When gaseous NbI2⁺ (cation of: niobium diiodide) is calculated with ωB97M-V//ωB97X-D3(BJ), the 2S+1 (ground state) is 3.
When gaseous MoCl5(AsH3)⁺ (in loosely held pieces, cation of: (arsine)pentachloromolybdenum) is calculated with ωB97M-V//ωB97X-D3(BJ), the 2S+1 (ground state) is 3.
When gaseous RuBr⁻ (anion of: ruthenium monobromide) is calculated with ωB97M-V//ωB97X-D3(BJ), the 2S+1 (ground state) is 5.
We ran ωB97M-V//ωB97X-D3(BJ) on gaseous RuHCl⁺ (cation of: chlorohydridoruthenium) and found that its 2S+1 (ground state) is 4.